DFT results

| Compound | Symmetry | System | Theory | Result |
|---|---|---|---|---|
| trigonal TlAlMo2O8 | P-3m1 | - | SevenNet-l3i5 (machine-learned potential) | atomic volume 17.7 Å³/atom |
| rhombohedral SrNiZn2 | R3m | lattice fixed to that of SrNiCu2 | DFT-PBEsol | calculated electronic band gap 0.00 eV |